Calculated properties

## SiC (F-43m), oxygen on the carbon sublattice at the C-core 30° Shockley partial dislocation, Burgers vector 1/6⟨112⟩, line along ⟨110⟩, glide plane (111), core structure: glide set, with its core atoms paired along the line, one defect per 12.3 Å of line
HSE06 on r2SCAN geometries results
remark: not checked against measurements
most stable charge state at the dislocation core with the Fermi level at mid-gap: 1 e
ground-state charge of the defect in bulk material away from the dislocation, E<sub>F</sub> at the middle of the band gap: 2 e
(+1/0) transition level above the bulk valence band maximum for the defect at the dislocation core: 1.35 eV
bulk defect level (+2/+1) above E<sub>v</sub>: 1.88 eV
bulk defect level (+1/0) above E<sub>v</sub>: 2.18 eV